Computed values

* gas-phase reaction NbH5 → NbH4 + H: ωB97M(2)//PBE0-D3(BJ) (remark: not checked against measurements) bond-breaking enthalpy at 298 K 232.3 kJ/mol
* gas-phase reaction WOBr4 → WOBr3 + Br: ωB97M-V//PBE0-D3(BJ) bond-breaking enthalpy at 298 K 178.0 kJ/mol, Δ_rG (298 K, 1 bar) 131 kJ/mol, Δ_rG (500 K, 1 bar) 99 kJ/mol, Δ_rG (700 K, 1 bar) 69 kJ/mol
* gas-phase reaction TaH2 → TaH + H: r²SCAN-D4//PBE0-D3(BJ) (remark: not checked against measurements; spin-orbit coupling is treated only roughly; a ground state's spin is unsure) bond-breaking enthalpy at 298 K 309.8 kJ/mol
* the gas-phase reaction In(OEt)3 → In(OEt)2 + OEt: r²SCAN-D4//PBE0-D3(BJ) (remark: not checked against measurements) bond-breaking enthalpy at 298 K 256.5 kJ/mol
* gas-phase reaction AuCl(PEt3) → AuCl + PEt3: ωB97M(2)//PBE0-D3(BJ) (remark: this method missed its lab check) bond-breaking enthalpy at 298 K 309.8 kJ/mol
* the gas-phase reaction TiCp(OEt)3 → TiCp(OEt)2 + OEt: CCSD(T)//PBE0-D3(BJ) (remark: not checked against measurements) bond-breaking enthalpy at 298 K 367.9 kJ/mol
* gas-phase reaction TiBr(NMe2)3 → TiBr(NMe2)2 + NMe2: CCSD(T)//PBE0-D3(BJ) (remark: not checked against measurements) bond-breaking enthalpy at 298 K 355.6 kJ/mol
* gas-phase reaction Ti(OMe)3(OEt) → Ti(OMe)3 + OEt: ωB97M(2)//PBE0-D3(BJ) (remark: not checked against measurements) bond-breaking enthalpy at 298 K 393.3 kJ/mol
* gas-phase reaction WCl5(NHMe) → WCl5 + NHMe: ωB97M-V//PBE0-D3(BJ) (remark: not checked against measurements; unsure, as CCSD(T) disagrees; spin-orbit coupling is treated only roughly) bond-breaking enthalpy at 298 K 193.7 kJ/mol, Δ_rG (298 K, 1 bar) 144 kJ/mol, Δ_rG (500 K, 1 bar) 111 kJ/mol, Δ_rG (700 K, 1 bar) 77 kJ/mol
* the gas-phase reaction MoCl5(NH2) → MoCl5 + NH2: PBE0-D3(BJ) (remark: not checked against measurements) bond-breaking enthalpy at 298 K 141.1 kJ/mol, ΔS_rxn at 298 K and 1 bar 161 J/(mol K)
* gas-phase reaction Co(CF3)(CO)4 → Co(CO)4 + CF3: PBE0-D3(BJ) bond-breaking enthalpy at 298 K 186.1 kJ/mol, ΔS_rxn at 298 K and 1 bar 201 J/(mol K)
* gas-phase reaction Hf(NMe2)4(NHMe2) → Hf(NMe2)4 + HNMe2: PBE0-D3(BJ) (remark: not checked against measurements) bond-breaking enthalpy at 298 K 54.5 kJ/mol, ΔS_rxn at 298 K and 1 bar 196 J/(mol K)
* gas-phase reaction GaEt3(NHMe2) → GaEt3 + HNMe2: ωB97M-V//PBE0-D3(BJ) (remark: this method missed its lab check) bond-breaking enthalpy at 298 K 86.0 kJ/mol, Δ_rG (298 K, 1 bar) 35 kJ/mol, Δ_rG (500 K, 1 bar) 0.0 kJ/mol, Δ_rG (700 K, 1 bar) -34 kJ/mol
* gas-phase reaction TaO(NH2)3 → TaO(NH2)2 + NH2: r²SCAN-D4//PBE0-D3(BJ) (remark: not checked against measurements; a structure keeps a stray imaginary mode) bond-breaking enthalpy at 298 K 412.6 kJ/mol
* the gas-phase reaction W(NtBu)2I2 → W(NtBu)2I + I: PBE0-D3(BJ) bond-breaking enthalpy at 298 K 316.1 kJ/mol, ΔS_rxn at 298 K and 1 bar 154 J/(mol K)
* gas-phase reaction Zn(OEt)2 → Zn(OEt) + OEt: r²SCAN-D4//PBE0-D3(BJ) (remark: not checked against measurements) bond-breaking enthalpy at 298 K 326.4 kJ/mol